Q: What does hybrid DFT (HSE06) give for CdZn4Se5 (R3m, rhombohedral)?
A: The atomic volume is 24 Å³ per atom.

Task: estimate the DFT (LDA) result for ScAlN2 (R3m, rhombohedral) ((0001) biaxial strain, ε = +3%).
Answer: atomic volume 12 Å³ per atom

Q: What does LC-ωPBE give for molybdenum(VI) sulfide (P6_3, hexagonal)?
A: The theoretical band gap is 5.2 eV.

Q: What does DFT (PBEsol) give for SnSeS (I212121)?
A: The atomic volume is 29 Å³ per atom.